Simulation summary

Q: What does HSE06 on r²SCAN geometries give for an In atom (bonded to 5 O; 3.34 Å from the defect) at an O vacancy holding two H (charge 0; as two H on metals; the missing O was bonded to 2 In and 1 Ga; nearest metals Ga at 1.9 Å, In at 2.3 Å, In at 2.3 Å, In at 3.5 Å and Zn at 4.0 Å) in amorphous InGaZnO4 of low density (4.75 g/cm³) (remark: such values missed their lab check, which had only other elements; a learned potential made the glass)?
A: The quadrupole coupling constant C_Q of ¹¹⁵In is 380 MHz.